Computed values

| compound | case | method | length of the newly formed Ga-O bond in the product [Å] | length of the newly formed H-O bond in the product [Å] |
|---|---|---|---|---|
| hydroxylated monoclinic HfO2(-111), with 2.3 terminal OH and 2.3 bridging OH per nm² | reaction O-GaEt2* + H2O → O-GaEt(OH)* + C2H6 (co-reactant's ligand exchange; following O-H* + GaEt3 → O-GaEt2* + C2H6; the grafted Ga is bonded to one O and one OH of the surface), 1.31 nm² cell | r2SCAN+rVV10 | 1.91 | 0.97 |